Q: What does r²SCAN give for hexagonal Cu$_{15}$Ni in P-6m2, No. 187?
A: The Fermi-level density of states is 0.37 per eV per atom.

Q: What does r²SCAN give for orthorhombic Ga$_5$MnPd$_6$ in Cmmm, No. 65?
A: The net magnetic moment μ is 0.36 μ_B/atom.

Task: estimate the HSE result for trigonal Cr$_5$S$_6$.
Answer: computed band gap in one spin channel 1.05 eV

Task: estimate the r2SCAN+rVV10 result for triclinic C$_{32}$H$_{20}$Cl$_4$F$_6$N$_4$NiS$_2$ in P-1, No. 2.
Answer: mean F Bader volume 14.6 Å³

Task: estimate the r2SCAN+rVV10 result for hexagonal Cs$_6$NbP$_4$ in P6$_3$mc, No. 186.
Answer: V/N 39.8 Å^3/atom

Q: What does r²SCAN give for orthorhombic Ga$_9$Pt$_2$Tm$_3$ in Immm, No. 71?
A: The Re ε$_r$ at 633 nm wavelength is 4.3 and the ε$_2$ at 633 nm is 25.

Task: estimate the HSE result for orthorhombic OsTe$_2$ in Pnnm, No. 58.
Answer: computed smallest valence-to-conduction band separation at the same k-point 1.59 eV, computed energy gap including spin-orbit interaction 1.06 eV and computed minimum direct band gap with spin-orbit coupling 1.63 eV

Task: estimate the r2SCAN+U+rVV10 result for trigonal Br$_6$InSnV in P312, No. 149.
Answer: V$_{zz}$ at the In nucleus -1.04 ×10²¹ V/m², (V$_{xx}$ − V$_{yy}$)/V$_{zz}$ at the In site 0.01, magnitude of e²qQ/h at the In site 19.5 MHz, position of the highest-frequency peak in the indium NQR spectrum 3.24 MHz, V$_{zz}$ at the Sn nucleus 1.99 ×10²¹ V/m² and (V$_{xx}$ − V$_{yy}$)/V$_{zz}$ at the Sn site 0.01